* AgNbO3 in #12: rev-vdW-DF2 threshold energy for strong absorption (10 per micrometer) 2.742 eV, optical reflectivity at a wavelength of 589 nm 22.46 %, real part of the complex refractive index at 589 nm 2.802, optical constant k at λ = 589 nm 0.006, real part of the complex refractive index at 193 nm 2.147, optical constant k at λ = 193 nm 1.085
* ClFYb in #129: DFT-HSE06 threshold energy for strong absorption (10 per micrometer) 8.509 eV, optical reflectivity at a wavelength of 589 nm 7.160 %, real part of the complex refractive index at 589 nm 1.731, optical constant k at λ = 589 nm 0.000, real part of the complex refractive index at 193 nm 1.928, optical constant k at λ = 193 nm 0.000
* CdI2-type S2Si in #164: HSE06+D3(BJ) threshold energy for strong absorption (10 per micrometer) 4.556 eV, optical reflectivity at a wavelength of 589 nm 21.00 %, real part of the complex refractive index at 589 nm 2.692, optical constant k at λ = 589 nm 0.000, real part of the complex refractive index at 193 nm 3.523, optical constant k at λ = 193 nm 1.415
* AlSe in #58: GW (G0W0 from r2SCAN) threshold energy for strong absorption (10 per micrometer) 3.450 eV, optical reflectivity at a wavelength of 589 nm 21.24 %, real part of the complex refractive index at 589 nm 2.710, optical constant k at λ = 589 nm 0.000, real part of the complex refractive index at 193 nm 2.624, optical constant k at λ = 193 nm 2.327
* Ga2HfMgN4 in #10, on the lattice of MgSc2HfN4: DFT-HSE06 threshold energy for strong absorption (10 per micrometer) 3.728 eV, optical reflectivity at a wavelength of 589 nm 22.64 %, real part of the complex refractive index at 589 nm 2.815, optical constant k at λ = 589 nm 0.000, real part of the complex refractive index at 193 nm 2.413, optical constant k at λ = 193 nm 1.694
* B7N2P5 in #119: DFT-PBEsol threshold energy for strong absorption (10 per micrometer) 3.573 eV, optical reflectivity at a wavelength of 589 nm 27.22 %, real part of the complex refractive index at 589 nm 3.177, real part of the complex refractive index at 193 nm 3.561, optical constant k at λ = 193 nm 3.068
* α-V2O5 in Pmmn: r2SCAN+D3(BJ) (remark: doubtful: it relaxed to a cell whose proportions differ from the given one's by over 8%) threshold energy for strong absorption (10 per micrometer) 2.647 eV, optical reflectivity at a wavelength of 589 nm 22.37 %, real part of the complex refractive index at 589 nm 2.795, optical constant k at λ = 589 nm 0.000, real part of the complex refractive index at 193 nm 2.090, optical constant k at λ = 193 nm 1.498; vs experiment: refractive index = 2.42
* ordered Cd0.25Zn0.75O in #166, -1% biaxial strain in the (0001) plane: DFT-r2SCAN threshold energy for strong absorption (10 per micrometer) 2.971 eV, optical reflectivity at a wavelength of 589 nm 17.48 %, real part of the complex refractive index at 589 nm 2.436, optical constant k at λ = 589 nm 0.050, real part of the complex refractive index at 193 nm 2.082, optical constant k at λ = 193 nm 0.839
* AlBiO3 in C2/m, -1% biaxial strain in the (001) plane: DFT-HSE06 threshold energy for strong absorption (10 per micrometer) 4.155 eV, optical reflectivity at a wavelength of 589 nm 14.97 %, real part of the complex refractive index at 589 nm 2.262, optical constant k at λ = 589 nm 0.000, real part of the complex refractive index at 193 nm 2.551, optical constant k at λ = 193 nm 1.387
* CO3Pb in #59: rev-vdW-DF2 threshold energy for strong absorption (10 per micrometer) 3.905 eV, optical reflectivity at a wavelength of 589 nm 15.72 %, real part of the complex refractive index at 589 nm 2.314, optical constant k at λ = 589 nm 0.000, real part of the complex refractive index at 193 nm 2.384, optical constant k at λ = 193 nm 1.656; vs experiment: CO3Pb (cerussite, Pnma): refractive index = 1.98 (at 589 nm, mean over polarisations)
* Ba2SH2 in I4/mmm, on the lattice of Ra2SH2: DFT-HSE06 threshold energy for strong absorption (10 per micrometer) 4.070 eV, optical reflectivity at a wavelength of 589 nm 12.78 %, real part of the complex refractive index at 589 nm 2.113, optical constant k at λ = 589 nm 0.000, real part of the complex refractive index at 193 nm 2.168, optical constant k at λ = 193 nm 1.663
* AgO8S2Sc in #12: DFT-r2SCAN threshold energy for strong absorption (10 per micrometer) 5.447 eV, optical reflectivity at a wavelength of 589 nm 7.266 %, real part of the complex refractive index at 589 nm 1.738, optical constant k at λ = 589 nm 0.000, real part of the complex refractive index at 193 nm 1.608, optical constant k at λ = 193 nm 0.237
* O2Se in #135: HSE06+D3(BJ) threshold energy for strong absorption (10 per micrometer) 5.436 eV, optical reflectivity at a wavelength of 589 nm 11.34 %, real part of the complex refractive index at 589 nm 2.016, optical constant k at λ = 589 nm 0.000, real part of the complex refractive index at 193 nm 2.772, optical constant k at λ = 193 nm 1.183; vs experiment: refractive index = 1.76 (at 589 nm)
* chalcopyrite AgGaSe2 in I-42d, +3.38% shear strain between [001] and [110]: rSCAN threshold energy for strong absorption (10 per micrometer) 2.225 eV, optical reflectivity at a wavelength of 589 nm 27.82 %, real part of the complex refractive index at 589 nm 3.184, optical constant k at λ = 589 nm 0.372, real part of the complex refractive index at 193 nm 2.198, optical constant k at λ = 193 nm 1.868; vs experiment: unstrained AgGaSe2 (chalcopyrite, I-42d): refractive index = 2.57
* B20 GeRu in #198: DFT-r2SCAN threshold energy for strong absorption (10 per micrometer) 0.788 eV, optical reflectivity at a wavelength of 589 nm 54.10 %, real part of the complex refractive index at 589 nm 5.107, optical constant k at λ = 589 nm 2.686, real part of the complex refractive index at 193 nm 2.593, optical constant k at λ = 193 nm 2.635
* Mg3S2Se in #186, at 2 GPa: B3PW91 threshold energy for strong absorption (10 per micrometer) 5.824 eV, optical reflectivity at a wavelength of 589 nm 11.54 %, real part of the complex refractive index at 589 nm 2.029, optical constant k at λ = 589 nm 0.000, real part of the complex refractive index at 193 nm 3.165, optical constant k at λ = 193 nm 0.789